r²SCAN run on LiHf(CO3)(PO4) in No. 31 finished: valence-band separation E_v1 − E_v2 = 0.00 eV
r²SCAN run on wurtz-stannite Ag2CdSiS4 finished: valence-band separation E_v1 − E_v2 = 0.13 eV
r²SCAN run on 2H-silver indium oxide finished: valence-band separation E_v1 − E_v2 = 0.00 eV
r2SCAN+rVV10 run on Cs3RbNa2As2 in No. 156 finished: valence-band separation E_v1 − E_v2 = 0.00 eV
r²SCAN run on LiAuGa2Se4 in No. 82 finished: valence-band separation E_v1 − E_v2 = 0.01 eV
r²SCAN run on Ba8HfTi7O24 in No. 107 finished: valence-band separation E_v1 − E_v2 = 0.03 eV
r2SCAN+rVV10 run on BaPaZnP3 in No. 11 finished: valence-band separation E_v1 − E_v2 = 0.07 eV
r2SCAN+rVV10 run on FrAgMgS2 in No. 67 finished: valence-band separation E_v1 − E_v2 = 0.62 eV
r²SCAN run on ν-dysprosium borate in No. 2 finished: valence-band separation E_v1 − E_v2 = 0.17 eV
r2SCAN+rVV10 run on SrScInCl6 in No. 163 finished: valence-band separation E_v1 − E_v2 = 0.36 eV
r2SCAN+rVV10 run on C14H18O10S2 in No. 2 finished: valence-band separation E_v1 − E_v2 = 0.12 eV
r²SCAN run on TlGaCr2O8 in No. 164 finished: valence-band separation E_v1 − E_v2 = 0.08 eV